First-principles data

## Nb–O bond cleavage in NbO(OH)2-ONbO(OH)2 (a cluster model of Nb2O5) by H3PO4 in aqueous solution, 3 additional explicit water molecules, 1 M etchant, pathway in which the metal first binds the incoming group
ωB97M-V/C-PCM//B3LYP-D4 results
remark: this method missed its lab check; includes the metal's uptake of water; the metal may hold too few waters; forms with a further bridge, which can be much lower, were left out
G(reactant complex) − G(separated reactants) at 25 °C: 11.2 kJ/mol
ΔG‡(TS1) vs. separated reactants (Nb–O formation, 25 °C): 5.1 kJ/mol
free-energy difference at 25 °C (first intermediate, with the bond intact and a non-water entering group attached to the metal, minus separated reactants): -3.6 kJ/mol
ΔG(separated reactants → Int2) at 25 °C, with the bond still intact and a new ligand other than water on the metal: -62.1 kJ/mol
free energy at 25 °C of the third activated complex (2 hydrogen transfers) with the separated reactants taken as zero: -30.5 kJ/mol
Gibbs free energy at 25 °C of the 3rd intermediate (bond uncleaved, newly coordinated non-aqua ligand on the metal) minus that of the isolated reactants: -31.1 kJ/mol

## Y3Cu4Ge4 in Immm, r2SCAN structure, axes a < b < c
DFT-r2SCAN results
ρ₀λ product along a (constant mean free path approximation): 21.8 ×10⁻¹⁶ Ω m²
resistivity–mean free path product for transport along b, constant-λ approximation: 32.2 ×10⁻¹⁶ Ω m²
(ρ₀λ)_c, constant mean free path: 46.0 ×10⁻¹⁶ Ω m²
resistivity × mean free path (constant MFP, based on direction-averaged conductivity): 30.4 ×10⁻¹⁶ Ω m²

## wurtzite GaN with Yb on 33.3% of the cation sites, stress-free, one quasi-random Ga32Yb16N48 cell, uniform polarization reversal through the layered hexagonal structure
DFT-r2SCAN results
remark: not checked against measurements
activation barrier for ferroelectric switching: 247.9 meV per formula unit
total energy change on polarization reversal with the dopant configuration frozen: 1.4 meV per formula unit
spontaneous polarization P_s (half the switched charge along c): 109.4 μC/cm²

## clean TiN(100) slab, Hf atom (bonded to 4 Cl, and to N of the surface) of intact adsorbed HfCl4, coverage = 0.86/nm2
r2SCAN on r2SCAN+rVV10 geometries results
initial-state Bader charge of Hf (no core hole): 2.15 e
Hf Bader charge (core-hole state, incl. hole charge): 1.87 e
adsorbate's uptake of Bader electrons in response to core ionisation (overstates the charge transfer): 1.15

## interstitial-type H defect near the boundary of non-crystalline Hf0.5Zr0.5O2 on non-crystalline SiO2, 4.5 Å from interface 1 in a-Hf0.5Zr0.5O2, bonded to 1 O for q = +2 and to 1 Hf + 1 Zr for q = -2
DFT-HSE06 results
remark: one site in one model; the H stays a proton, with its electrons on the stack's own atoms; this method missed its lab check
A_iso(91Zr) of the atom with the highest spin population, q = 0: 51.6 MHz

## low-density a-InGaZnO4 (ρ = 5.53 g/cm³), O atom (bonded to 1 In, 2 Ga and 1 Zn; 3.66 Å from the defect) at an O vacancy (charge 0; the missing O was bonded to 1 Ga and 3 Zn; nearest metals Zn at 1.7 Å, Ga at 1.8 Å, Zn at 2.2 Å, Zn at 3.3 Å and Zn at 3.5 Å)
DFT-r2SCAN results
remark: such values missed their lab check; a learned potential made the glass
¹⁷O quadrupolar coupling constant C_Q: -2.71 MHz
EFG asymmetry parameter η: 0.45

## unpassivated Ru(0001) surface, reaction HfCl4 → HfCl3* + Cl* (dissociative adsorption), 1.01 nm² simulation cell
r2SCAN+rVV10 results
remark: not checked against measurements
adsorption energy of the reactant before it reacts (negative values mean binding): -2.91 eV
reaction energy ΔE, separated reactants → product: -2.90 eV
ΔE_rxn from the separated reactants to the product, at the most favourable site found: -2.97 eV

## rutile O2Sn, Pd_i
DFT-HSE06 results
remark: a lower state may be missing; this method missed its lab check on levels
zero-phonon line energy E_ZPL for capture of an electron by the defect with charge +3: 1.67 eV
relaxation energy for electron capture in charge state +3: 1.28 eV
mean phonon energy ħω for electron capture at q = +3: 59 meV
lower bound on the HR factor for electron capture at charge +3: 21.6
classical electron capture barrier for charge state +3: 0.03 eV

## amorphous HfO2 surface bearing 6.7 OH groups per nm², reaction [C4H4N]* + Hf(NMe2)4 → NMe2* + [C4H4N]Hf(NMe2)3 (Hf(NMe2)4 = tetrakis(dimethylamido)hafnium) at a full inhibitor layer of pyrrole (bound by pyrrole + OH* → C4H4N* + H2O; 3.3 per nm²), 1.19 nm² surface unit cell, gas-phase pressure of 10 Pa
transition-state theory on rev-vdW-DF2//r2SCAN+rVV10 results
remark: not checked against measurements; from a constrained structure, not a true saddle; in the adsorbed product the ligand only bridges to the surface; one patch of a glass that a learned potential made; other bonds change too; the constraint may raise the top; with estimated vibrations
log10 of the net rate per site in s⁻¹ at 150 °C, ignoring competing reactions: -17.4
log10 of the net rate per site in s⁻¹ at 250 °C, ignoring competing reactions: -15.5
log10 of the net rate per site in s⁻¹ at 350 °C, ignoring competing reactions: -14.2

## [Pt(NH3)2(H2O)2]2+ cation in aqueous media, singlet square-planar complex
ωB97M-V/SMD//B3LYP-D4 with no outer waters results
Wiberg bond index (WBI) for Pt–N(ammonia): 0.52
Wiberg index of the platinum–water bond: 0.30

## Ru on Cu(111) in pseudomorphic registry, film thickness of 3 monolayers
r2SCAN+rVV10 results
work function Φ: 5.38 eV
minimum interatomic distance between the first monolayer and substrate Cu: 2.66 Å
Bader atomic charge averaged over the first layer: -0.03 e
layer-resolved Hirshfeld spin moment per atom of the top layer, absolute value: 0.00 μB
surface-layer d-band centre with respect to the Fermi level: -1.84 eV

## interstitial-type O defect near the boundary of non-crystalline HfO2 on non-crystalline InGaZnO4, 1.4 Å from interface 1 in a-InGaZnO4, bonded to 1 O for q = +2 and to 1 Ga + 3 Zn for q = -2
HISS results
remark: one site in one model; a metastable level in HSE06; the glass itself may hold the carrier; includes a wider rearrangement of the stack; the defect moves or rebonds away from this site; the same calculation in HSE06 missed its lab check
Fermi level above the amorphous InGaZnO4 VBM at which charge states 0 and -1 have equal formation energy: 3.19 eV

## rs-Al0.67Sc0.33N with 50 cation% Ga, unstressed, disorder represented by a single Ga24Sc16Al8N48 quasirandom cell
r2SCAN+rVV10 results
remark: this method missed its lab check
energy difference from the wurtzite phase, E − E_wurtzite: 300.2 meV per formula unit

## bare alpha-Al2O3(0001), reaction Al(OiPr)* + iPrOH(g) → Al(OiPr)2* + H* (on O) at a top Al atom (originally bonded to 3 O), in-plane supercell area: 1.37 nm2
r2SCAN+rVV10 results
remark: not checked against measurements
energy change on ligand uptake: -2.78 eV

## an isolated pair of neutral H and Rh atoms, lowest electronic state found, classical scattering by the repulsive part of the potential, Rh striking H at rest, by laboratory energy
scalar-relativistic r2SCAN results
remark: not checked against measurements
elastic stopping cross section at 10309 eV: 204 eV Å²
elastic stopping cross section at 30927 eV: 303 eV Å²
elastic stopping cross section at 103089 eV: 360 eV Å²
elastic stopping cross section at 309266 eV: 343 eV Å²

## polar orthorhombic (Pca21) Hf0.5Zr0.5O2 with Y on 6.25% of the cation sites and compensating vacancies on 1.56% of the O sites, (111) film at -3% biaxial strain, one quasi-random Hf15Zr15Y2O63 cell, single domain, axis 1 the long one and 3 along the polarization as counted from fluorite
DFT (LDA) results
remark: not checked against measurements
piezoelectric modulus e33: -2.83 C/m²
piezoelectric modulus e31: 0.13 C/m²
piezoelectric modulus e32: -2.06 C/m²
piezoelectric modulus e15: 0.17 C/m²
piezoelectric modulus e24: 1.01 C/m²

## Zn atom inserted into amorphous Al2SiO5, charge state 0, averaged over the lowest-energy site in each cell
HSE06 on r2SCAN geometries results
remark: not checked against measurements; a learned potential made the glass
solution energy (atomic Zn reference): 0.59 eV

## SiO2 on the polar faces of 4H-SiC, C atom (bonded to 1 C at 1.30 Å and 2 Si at 1.83 Å; bonded to the added C; 6.1 Å into the 4H-SiC from the interface at the C face (000-1) of 4H-SiC) at interstitial C (charge +1; spin moment 1 μB; 5.3 Å into the 4H-SiC from the interface at the C face (000-1) of 4H-SiC) in a stack
DFT-HSE06 results
remark: one small model of the interface
ground-state IAO charge of C: -0.38 e

## clean (111) facet of Pt, reaction MoO2Cl2 → MoO2Cl* + Cl*, 1.07 nm² surface unit cell, gas-phase pressure of 10 Pa
transition-state theory on optB88-vdW//r2SCAN+rVV10 results
remark: r2SCAN+rVV10 missed its lab check on sticking probabilities; a higher saddle may lie on the way; a lower path may exist; its electronic state is in doubt; the adsorbed molecule has a nearly broken bond; the product can fall back, so it assumes a further step that takes 1 s
log10 of the net rate per site in s⁻¹ at 150 °C, ignoring competing reactions: 1.2
log10 of the net rate per site in s⁻¹ at 250 °C, ignoring competing reactions: -1.4
log10 of the net rate per site in s⁻¹ at 350 °C, ignoring competing reactions: -3.3
log10 of the net rate per site in s⁻¹ at 450 °C, ignoring competing reactions: -4.6

## solid C12H32N4Si (SMILES CC(C)N[Si](NC(C)C)(NC(C)C)NC(C)C), molecular crystal, space group C2, 1 formula unit per primitive cell
PBE0-D4//rev-vdW-DF2 results
remark: the same calculation in rev-vdW-DF2 missed its lab check on differences between like compounds
static energy of sublimation ΔE_sub, phonons and molecular vibrations excluded: 112.7 kJ/mol
solid-to-gas enthalpy change at 298 K: 106.9 kJ/mol
D4 dispersion contribution to the static sublimation energy: 115.6 kJ/mol

## SiI3(ads) → SiI2(ads) + I(ads) on Si-terminated CoSi2(111)
r2SCAN+rVV10//rev-vdW-DF2 results
remark: the same calculation in rev-vdW-DF2 missed its lab check; the top lies below the separated reactants or products
activation barrier relative to the adsorbed reactant: -0.03 eV

## non-crystalline Al2SiO5, one H2 molecule, closest guest–host pair H···O at 1.94 Å, in one cell's bottleneck, bounded by a ring of 4 Al, 4 Si and 8 O and centred 1.62 Å from the nearest atom of the glass without the guest
transition-state theory on r2SCAN+rVV10 results
remark: not checked against measurements; a learned potential made the glass; uncertain by an order of magnitude or more; a real film may be far more permeable
log10 of that cell's dilute-gas permeability in mol/(m s Pa) at 25 °C: -37.0
log10 of that cell's dilute-gas permeability in mol/(m s Pa) at 200 °C: -28.3
log10 of that cell's dilute-gas permeability in mol/(m s Pa) at 400 °C: -23.8
log10 of that cell's dilute-gas permeability in mol/(m s Pa) at 900 °C: -19.3

## amorphous SiBCN with 8 at.% H (Si28B24N54C8H10 model), reaction Si-N + HF → Si-F + H-N of one molecule with one Si-N bond, for one 1.74 Å bond chosen as representative, with 4 N around the Si under attack and 1 B plus 2 Si around the leaving N, at 116° and 121° to the bond
PBE0-D3(BJ) on r2SCAN+rVV10 geometries results
remark: the same calculation in r2SCAN+rVV10 missed its lab check on reaction energies; the glass is a bond-switching model; other bonds change too; this glass's gap and easiest reactions may be those of defects; the attacked bond doesn't fully break
net reaction energy E_rxn (reference: molecule in vacuum and empty glass matrix, negative values favorable): -0.09 eV

## a-InZnO (In:Zn = 1:3), Zn atom (neighbours O at 1.93, 1.95 and 2.00 Å; H at 1.69 Å; nearest metal Zn at 2.85 Å; 1.69 Å from the defect) at an O vacancy holding one H (charge +1; as H on metal; the missing O was bonded to 2 In and 2 Zn; nearest metals Zn at 1.8 Å, In at 2.2 Å, In at 2.4 Å, Zn at 2.6 Å and Zn at 3.0 Å)
HSE06 on r2SCAN geometries results
remark: such values missed their lab check; a learned potential made the glass
⁶⁷Zn C_Q: -18.1 MHz
EFG asymmetry parameter η: 0.21